DFT results

r2SCAN meta-GGA run on amorphous La0.8Sc0.2O1.5 on 4H-SiC (remark: a learned potential made the glass) finished: dielectric film density = 5.68 g/cm3, high-frequency dielectric constant of the insulator = 4.17
r2SCAN meta-GGA run on a-Al0.6La0.4O0.91N0.39/4H-SiC heterojunction (remark: a learned potential made the glass) finished: dielectric film density = 4.48 g/cm3, high-frequency dielectric constant of the insulator = 3.88
r2SCAN meta-GGA run on amorphous AlPO4 on GaN (remark: a learned potential made the glass) finished: dielectric film density = 2.14 g/cm3, high-frequency dielectric constant of the insulator = 2.07
r2SCAN meta-GGA run on a-Y0.8Al0.2O0.91N0.39/4H-SiC heterojunction (remark: a learned potential made the glass) finished: dielectric film density = 4.68 g/cm3, high-frequency dielectric constant of the insulator = 4.37
r2SCAN meta-GGA run on amorphous Ta0.6Nd0.4O2.1 on 4H-SiC (remark: a learned potential made the glass) finished: dielectric film density = 7.28 g/cm3, high-frequency dielectric constant of the insulator = 3.99
r2SCAN meta-GGA run on a-Al0.6Ta0.4O1.9/GaN heterojunction (remark: a learned potential made the glass) finished: dielectric film density = 4.99 g/cm3, high-frequency dielectric constant of the insulator = 3.12
r2SCAN meta-GGA run on amorphous Al0.7La0.3O0.91N0.39 on GaN (remark: a learned potential made the glass) finished: dielectric film density = 4.21 g/cm3, high-frequency dielectric constant of the insulator = 3.75
r2SCAN meta-GGA run on a-Si0.6La0.4O1.1N0.47/4H-SiC heterojunction (remark: a learned potential made the glass) finished: dielectric film density = 4.36 g/cm3, high-frequency dielectric constant of the insulator = 3.59
r2SCAN meta-GGA run on a-TiO2/GaN heterojunction (remark: a learned potential made the glass) finished: dielectric film density = 3.38 g/cm3, high-frequency dielectric constant of the insulator = 4.89
r2SCAN meta-GGA run on a-Al0.8Sc0.2O1.5/4H-SiC heterojunction (remark: a learned potential made the glass) finished: dielectric film density = 3.02 g/cm3, high-frequency dielectric constant of the insulator = 2.92
r2SCAN meta-GGA run on a-Si0.8Ge0.2O2/GaN heterojunction (remark: a learned potential made the glass) finished: dielectric film density = 2.53 g/cm3, high-frequency dielectric constant of the insulator = 2.20
r2SCAN meta-GGA run on a-AlGaO3/GaN heterojunction (remark: a learned potential made the glass) finished: dielectric film density = 3.89 g/cm3, high-frequency dielectric constant of the insulator = 2.94